With r2SCAN meta-GGA, we obtain for cleavage through a sheet of Ru on Mo sites in the (100) plane of Mo (Im-3m) (2.52 Ru per nm² or 1 per 4 primitive cells of the plane, neutral cell, cut between atomic planes 1.58 Å apart) (remark: not checked against measurements; r2SCAN probably overstates the clean faces' magnetism) a relaxed cleavage energy (sum over both faces) of 6.32 J m⁻².